{"formula": "Dy2InGe2", "sg": "P4/mbm", "case": "(211) surface", "xc": "r2SCAN", "electron work function [eV]": 3.91}
{"formula": "TaRh", "sg": "P4/mmm", "case": "(112) surface", "xc": "PBEsol", "electron work function [eV]": 4.03}
{"formula": "La3PbO(111)", "sg": "Pm-3m", "xc": "r2SCAN+rVV10", "electron work function [eV]": 3.25}
{"formula": "Li3Ag3Sn", "sg": "P63/m", "case": "(10-11) surface", "xc": "r2SCAN+rVV10", "electron work function [eV]": 3.31}
{"formula": "Hg8Cd7SbO16", "sg": "C2/m", "case": "(010) surface", "xc": "r2SCAN", "electron work function [eV]": 3.74}
{"formula": "Ti5Ga4(10-12)", "sg": "P6_3/mcm", "xc": "r2SCAN", "electron work function [eV]": 4.00}
{"formula": "white tin (Sn)", "case": "(001) face", "xc": "r2SCAN+rVV10", "electron work function [eV]": 4.23, "experimental value": "Sn (I41/amd): work function 4.37 eV"}
{"formula": "UFeB4(041)", "sg": "Pbam", "xc": "r2SCAN+rVV10", "electron work function [eV]": 3.73}
{"formula": "ZrTiAs", "sg": "I4/mmm", "case": "(114) surface", "xc": "r2SCAN+rVV10", "electron work function [eV]": 3.62}
{"formula": "ZrPd6Bi(112)", "sg": "P4/mmm", "xc": "r2SCAN", "electron work function [eV]": 4.59}
{"formula": "NbS(0001)", "sg": "P-6m2", "xc": "r2SCAN+rVV10", "electron work function [eV]": 5.21}
{"formula": "NiGaSn", "sg": "F-43m", "case": "(110) surface, no spin", "xc": "r2SCAN+rVV10", "electron work function [eV]": 4.68}